* α-cristobalite SiO2(101) with 4.9 single silanols per nm², O atom (in C4H12NO3Si; bonded to O and Si) of the adsorbed product of the step O-SiH2(NHtBu)* + O3 → O-SiH(NHtBu)(OOOH)* (earlier: SiH2(NHtBu)2 binds at O-H and loses NHtBu as tBuNH2), coverage 0.61 per nm²: r²SCAN ΔSCF on r²SCAN+rVV10 geometries (remark: its lab check passed, but had no case like this; the product may have lower forms; less sure, as electrons probably drifted into a level that the hole pulls down) core-level O 1s binding energy (from the vacuum level of the adsorbate-free surface, calibrated to one measured line) 538.78 eV, core-level O 1s binding-energy shift (relative to the substrate's own line) 0.81 eV, final-state (screening) part of the O 1s shift (relative to the substrate's own line) -0.44 eV
* a-Ta2O5 (4.7 OH/nm²), surface O atom (bonded to H and 3 Ta; 2.5 Å below the adsorbate-free surface's top heavy atom) beside intact adsorbed pyridine, 0.79 nm⁻² coverage: HSE06 ΔSCF on r²SCAN+rVV10 geometries (remark: its lab check passed, but had no case like this; one small patch, and a learned potential made the glass; the surface is metastable, as it has a lower form) core-level O 1s binding energy (from the vacuum level of the adsorbate-free surface, calibrated to one measured line) 536.98 eV, core-level O 1s binding-energy shift (relative to the substrate's own line) 1.66 eV
* clean (-111)-oriented monoclinic HfO2 surface, O atom (bonded to H and C, and to Hf of the surface; donating an H bond to O) of intact adsorbed EtCOOH, 0.76 nm⁻² coverage: HSE06 ΔSCF on r²SCAN+rVV10 geometries (remark: its lab check passed, but had no case like this; at best metastable, as a reacted form is lower; a bond of the surface opens) core-level O 1s binding energy (from the vacuum level of the adsorbate-free surface, calibrated to one measured line) 537.72 eV, core-level O 1s binding-energy shift (relative to the substrate's own line) 2.24 eV
* bare amorphous Al2O3, surface O atom (bonded to 2 Al, and to Si of the adsorbate; 0.1 Å above the adsorbate-free surface's top heavy atom) beside reacted SiMe3Cl (split into C3H9Si (on O) and Cl (on Al)), coverage 0.90 per nm²: r²SCAN ΔSCF on r²SCAN+rVV10 geometries (remark: its lab check passed, but had no case like this; one small patch, and a learned potential made the glass; other products may be lower) core-level O 1s binding energy (from the vacuum level of the adsorbate-free surface, calibrated to one measured line) 537.74 eV, core-level O 1s binding-energy shift (relative to the substrate's own line) 0.87 eV, initial-state part of the O 1s shift (relative to the substrate's own line) 0.85 eV, final-state (screening) part of the O 1s shift (relative to the substrate's own line) 0.02 eV
* 0.25 ML O(fcc)/Ir(111)-(2×2), O atom (bonded to N) of intact adsorbed Co(CO)3(NO), 0.98 nm⁻² coverage: r²SCAN ΔSCF on r²SCAN+rVV10 geometries (remark: its lab check passed, but had no case like this; partly dissociated, with a bond stretched by over 18%; at best metastable, as a reacted form is lower) core-level O 1s binding energy (from the Fermi level, calibrated to one measured line) 531.09 eV
* amorphous Al2O3 sandwiched between W(110) electrodes with 6.2 additional O atoms/nm², O atom (bonded to 1 Al at 1.84 Å and 3 W at 2.10 to 2.21 Å; 3.3 Å from the defect's centre; 1.3 Å outside the electrode's outer plane) at an O vacancy (1.4 Å outside the electrode's outer plane) in a stack: PBEsol ΔSCF on r²SCAN geometries (remark: atoms' shifts narrowly missed their lab check; one small model of the interface; the stack has a lower, rebuilt form; the oxide's binding energies are probably too high) core-level O 1s binding energy (from the Fermi level, calibrated to one measured line) 531.66 eV
* hydroxylated anatase TiO2(001) slab with 4.7 terminally bound OH per nm² of surface, surface O atom (bonded to 2 Ti; 1.4 Å below the adsorbate-free surface's top heavy atom) beside intact adsorbed butanal, 0.78 nm⁻² coverage: r²SCAN ΔSCF on r²SCAN+rVV10 geometries (remark: the real surface's full reconstruction is left out; at best metastable, as a reacted form is lower; a bond of the surface opens) core-level O 1s binding energy (from the vacuum level of the adsorbate-free surface, calibrated to one measured line) 535.62 eV, core-level O 1s binding-energy shift (relative to the substrate's own line) -0.03 eV, initial-state part of the O 1s shift (relative to the substrate's own line) -0.22 eV, final-state (screening) part of the O 1s shift (relative to the substrate's own line) 0.19 eV
* Ge(100)-(2×1), with one OH and one H on each dimer, and every OH on the same side of the row, O atom (in O2; bonded to O, and to Ge of the surface; one of 2 alike) of reacted O2 (inserted into a surface Ge-Ge bond), coverage 0.78 per nm²: r²SCAN ΔSCF on r²SCAN+rVV10 geometries (remark: other products may be lower; less sure, as electrons probably drifted into a level that the hole pulls down) core-level O 1s binding energy (from the vacuum level of the adsorbate-free surface, calibrated to one measured line) 536.01 eV
* amorphous Al2O3 sandwiched between TiN(001) electrodes, O atom (bonded to 3 Al at 1.73 to 1.82 Å; 2.7 Å from the defect's centre; 3.8 Å into the amorphous Al2O3 from the electrode's outer plane) at interstitial O (1.9 Å into the amorphous Al2O3 from the electrode's outer plane) in a stack: PBEsol ΔSCF on r²SCAN geometries (remark: atoms' shifts narrowly missed their lab check; one small model of the interface; the stack has a lower, rebuilt form; includes a wider rearrangement of the stack; the oxide's binding energies are probably too high) core-level O 1s binding energy (from the Fermi level, calibrated to one measured line) 532.45 eV
* clean Pt(111), O atom (in CO; bonded to C) of the adsorbed product of the step CCTBA → CO* + C11H10Co2O5* (CCTBA dissociates at its Co-C bond), 0.94 nm⁻² coverage: RPBE ΔSCF on r²SCAN+rVV10 geometries (remark: its lab check passed, but had no case like this; the program warned about the relaxation's electronic state; the product may have lower forms) core-level O 1s binding energy (from the Fermi level, calibrated to one measured line) 530.38 eV
* bare Cu(111), O atom (bonded to N, and to Cu of the surface) of intact adsorbed Co(CO)3(NO), coverage 1.14 per nm²: r²SCAN ΔSCF on r²SCAN+rVV10 geometries (remark: its lab check passed, but had no case like this) core-level O 1s binding energy (from the Fermi level, calibrated to one measured line) 530.29 eV
* clean Ta(110), O atom (bonded to H and C, and to 2 Ta of the surface) of intact adsorbed HCOOH, 0.81 nm⁻² coverage: RPBE ΔSCF on r²SCAN+rVV10 geometries core-level O 1s binding energy (from the Fermi level, calibrated to one measured line) 534.12 eV
* amorphous SiO2 sandwiched between Ru(0001) electrodes with 1.1 additional O atoms/nm², O atom (bonded to 1 Si at 1.57 Å and 1 La at 2.19 Å with an angle of 148°; bonded to the added La; 3.7 Å into the amorphous SiO2 from the electrode's outer plane) at La on Si's site (2.8 Å into the amorphous SiO2 from the electrode's outer plane) in a stack: PBEsol ΔSCF on r²SCAN geometries (remark: atoms' shifts narrowly missed their lab check; one small model of the interface; the oxide's binding energies are probably too high) core-level O 1s binding energy (from the Fermi level, calibrated to one measured line) 530.28 eV
* β-Si3N4(0001) with 6.0 NH2 and 6.0 NH per nm², O atom (bonded to C and Ti; accepting an H bond from N; one of 4 alike) of intact adsorbed Ti(OMe)4, coverage 0.67 per nm²: HSE06 ΔSCF on r²SCAN+rVV10 geometries (remark: its lab check passed, but had no case like this) core-level O 1s binding energy (from the vacuum level of the adsorbate-free surface, calibrated to one measured line) 535.24 eV
* MgO(111) after surface hydroxylation, with 13.1 OH/nm² in bridging positions, O atom (in C5H5MgO3; bonded to C and O; one of 2 alike) of the adsorbed product of the step O-Mg(C5H5)* + O3 → O-Mg(C5H5O3)* (earlier: MgCp2 binds at O-H and loses Cp as CpH), 1.09 nm⁻² coverage: r²SCAN ΔSCF on r²SCAN+rVV10 geometries (remark: its lab check passed, but had no case like this; the product may have lower forms; less sure, as electrons probably drifted into a level that the hole pulls down) core-level O 1s binding energy (from the vacuum level of the adsorbate-free surface, calibrated to one measured line) 536.15 eV, core-level O 1s binding-energy shift (relative to the substrate's own line) 3.92 eV, final-state (screening) part of the O 1s shift (relative to the substrate's own line) 0.15 eV
* monoclinic-phase HfO2(010) between two W(110) electrodes, O atom (bonded to 4 Hf at 2.15 to 2.74 Å; 2.0 Å from the defect's centre; 3.9 Å into the monoclinic HfO2(010) from the electrode's outer plane) at an O vacancy (4.4 Å into the monoclinic HfO2(010) from the electrode's outer plane) in a stack: r²SCAN ΔSCF (remark: atoms' shifts narrowly missed their lab check; one small model of the interface; a lower structure may be missing; the oxide's binding energies are probably too high) core-level O 1s binding energy (from the Fermi level, calibrated to one measured line) 531.36 eV
* bare W(110), O atom (in C11H10Co2O5; bonded to C, and to 2 W of the surface) of the adsorbed product of the step CCTBA → CO* + C11H10Co2O5* (CCTBA dissociates at its Co-C bond), coverage 0.88 per nm²: PBEsol ΔSCF on r²SCAN+rVV10 geometries (remark: its lab check passed, but had no case like this; the product may have lower forms) core-level O 1s binding energy (from the Fermi level, calibrated to one measured line) 531.63 eV
* hydroxylated β-Ga2O3(010), with 5.8 terminal OH and 5.8 bridging OH per nm², surface O atom (bonded to 2 Ga, and to Al of the adsorbate; 1.8 Å below the adsorbate-free surface's top heavy atom) beside the adsorbed product of the step O-H* + AlMe3 → O-AlMe2* + CH4, coverage 0.73 per nm²: HSE06 ΔSCF on r²SCAN+rVV10 geometries (remark: its lab check passed, but had no case like this; the product may have lower forms) core-level O 1s binding energy (from the vacuum level of the adsorbate-free surface, calibrated to one measured line) 535.36 eV, core-level O 1s binding-energy shift (relative to the substrate's own line) -0.39 eV
* amorphous InGaZnO4 with 6.9 OH per nm², surface O atom (bonded to Ga and Zn, and to Ta of the adsorbate; 0.9 Å below the adsorbate-free surface's top heavy atom) beside the adsorbed product of the step O-Ta(NtBu)(NEt2)2* + H2O → O-Ta(NtBu)(NEt2)(OH)* + HNEt2 (earlier: Ta(NtBu)(NEt2)3 binds at O-H and loses NEt2 as HNEt2), coverage 0.86 per nm²: PBEsol ΔSCF on r²SCAN+rVV10 geometries (remark: its lab check passed, but had no case like this; one small patch, and a learned potential made the glass; the surface is metastable, as it has a lower form; the product may have lower forms) core-level O 1s binding energy (from the vacuum level of the adsorbate-free surface, calibrated to one measured line) 534.87 eV, core-level O 1s binding-energy shift (relative to the substrate's own line) 0.22 eV
* hydroxylated cubic bixbyite In2O3(111) (3.4 bridging OH/nm²), O atom (in HO2; bonded to O, and to 2 In of the surface) of the adsorbed product of the step OH* + H2O2 → OOH* + H2O, 0.56 nm⁻² coverage: r²SCAN ΔSCF on r²SCAN+rVV10 geometries (remark: the product may have lower forms; less sure, as electrons probably drifted into a level that the hole pulls down) core-level O 1s binding energy (from the vacuum level of the adsorbate-free surface, calibrated to one measured line) 536.31 eV, core-level O 1s binding-energy shift (relative to the substrate's own line) 2.44 eV, final-state (screening) part of the O 1s shift (relative to the substrate's own line) 0.74 eV
* Si0.5Ge0.5(100)-(2×1), with one Cl on each dimer atom, O atom (bonded to Ru, and to Si of the surface; one of 2 alike) of intact adsorbed RuO4, coverage 0.82 per nm²: HSE06 ΔSCF on r²SCAN+rVV10 geometries (remark: its lab check passed, but had no case like this; one random arrangement of the alloy; at best metastable, as a reacted form is lower; a bond of the surface opens; less sure, as electrons probably drifted into a level that the hole pulls down) core-level O 1s binding energy (from the vacuum level of the adsorbate-free surface, calibrated to one measured line) 536.60 eV
* 2×1-reconstructed Si(100) slab with both atoms of every dimer singly F-terminated, O atom (in C6H15O3Si; bonded to C and Si; one of 3 alike) of reacted Si(OEt)4 (split into C6H15FO3Si (with F from the slab, with no bond to the surface) and C2H5O (on Si)), 0.85 nm⁻² coverage: HSE06 ΔSCF on r²SCAN+rVV10 geometries (remark: its lab check passed, but had no case like this; other products may be lower) core-level O 1s binding energy (from the vacuum level of the adsorbate-free surface, calibrated to one measured line) 537.63 eV
* fluorinated bixbyite Y2O3(111), with 3.1 bridging F per nm², O atom (in C2H3O2; bonded to C, and to Y of the surface) of reacted acetic acid (split into C2H3O2 (on Y) and H (on O)), coverage 0.52 per nm²: PBEsol ΔSCF on r²SCAN+rVV10 geometries (remark: its lab check passed, but had no case like this; other products may be lower) core-level O 1s binding energy (from the vacuum level of the adsorbate-free surface, calibrated to one measured line) 536.84 eV, core-level O 1s binding-energy shift (relative to the substrate's own line) 2.62 eV
* clean (-111)-oriented monoclinic ZrO2 surface, surface O atom (bonded to 3 Zr, and to Zn of the adsorbate; 0.6 Å below the adsorbate-free surface's top heavy atom) beside intact adsorbed ZnEt2, 0.75 nm⁻² coverage: r²SCAN ΔSCF on r²SCAN+rVV10 geometries (remark: its lab check passed, but had no case like this) core-level O 1s binding energy (from the vacuum level of the adsorbate-free surface, calibrated to one measured line) 534.88 eV, core-level O 1s binding-energy shift (relative to the substrate's own line) -0.27 eV, initial-state part of the O 1s shift (relative to the substrate's own line) -0.23 eV, final-state (screening) part of the O 1s shift (relative to the substrate's own line) -0.04 eV